Simulation summary

compound  symmetry  system  method  remark  result
monoclinic hafnia  P2_1/c  sodium substituting for hafnium, net spin 3 μB at charge +2 and 2 μB at charge +1  r2SCAN  the spin is unsure; the same atoms are lower as another defect; one charge would lose its carrier to a band  mass-weighted displacement ΔQ between the charge states (+2/+1) 2.93 amu^½ Å; largest displacement of an atom between the charge states (+2/+1) 0.16 Å
diamond cubic silicon  -  complex of sodium at an interstitial site and a platinum substitutional, net spin 1 μB at charge 0 and 0 μB at charge -1  r2SCAN  the spin is unsure  mass-weighted displacement ΔQ between the charge states (0/-1) 1.69 amu^½ Å; largest displacement of an atom between the charge states (0/-1) 0.10 Å
α-quartz silicon dioxide  -  silicon vacancy, net spin 1 μB at charge -3 and 0 μB at charge -4, in a metastable form at charge -4  r2SCAN  an unsure charge correction  mass-weighted displacement ΔQ between the charge states (-3/-4) 5.54 amu^½ Å; largest displacement of an atom between the charge states (-3/-4) 0.82 Å
β-Si3N4  P63/m  Re on Si's site, net spin 0 μB at charge -1 and 1 μB at charge -2, in a metastable form at charge -2  r2SCAN  one charge is never the lowest (negative U)  mass-weighted displacement ΔQ between the charge states (-1/-2) 3.85 amu^½ Å; largest displacement of an atom between the charge states (-1/-2) 0.26 Å
wurtzite GaN  P63mc  Ge on N's site, net spin 1 μB at charge +4 and 2 μB at charge +3, in a metastable form at charge +4  HSE06  it has rearranged away from the named sites; one charge is never the lowest (negative U); the same atoms are lower as another defect; the spin is unsure  mass-weighted displacement ΔQ between the charge states (+4/+3) 7.11 amu^½ Å; largest displacement of an atom between the charge states (+4/+3) 0.71 Å
4H-silicon carbide  -  boron substituting for silicon, on the hexagonal site of Si, net spin 1 μB at charge 0 and 0 μB at charge -1  DD-r²SCAN  -  mass-weighted displacement ΔQ between the charge states (0/-1) 1.91 amu^½ Å; largest displacement of an atom between the charge states (0/-1) 0.38 Å
α-germanium  -  titanium substitutional, net spin 0 μB at charge 0 and 1 μB at charge -1  DD-r²SCAN  -  mass-weighted displacement ΔQ between the charge states (0/-1) 1.01 amu^½ Å; largest displacement of an atom between the charge states (0/-1) 0.02 Å
monoclinic zirconium dioxide  P2_1/c  chromium substituting for zirconium, net spin 0 μB at charge +2 and 1 μB at charge +1  HISS  the same atoms are lower as another defect; the spin is unsure  mass-weighted displacement ΔQ between the charge states (+2/+1) 3.51 amu^½ Å; largest displacement of an atom between the charge states (+2/+1) 0.45 Å
zircon-type hafnium orthosilicate  -  hafnium vacancy, net spin 1 μB at charge -1 and 0 μB at charge -2  HISS  one charge is never the lowest (negative U)  mass-weighted displacement ΔQ between the charge states (-1/-2) 2.73 amu^½ Å; largest displacement of an atom between the charge states (-1/-2) 0.18 Å
α-aluminum oxide  -  carbon at an interstitial site, net spin 1 μB at charge +3 and 0 μB at charge +2  HISS  the same atoms are lower as another defect  mass-weighted displacement ΔQ between the charge states (+3/+2) 3.37 amu^½ Å; largest displacement of an atom between the charge states (+3/+2) 0.42 Å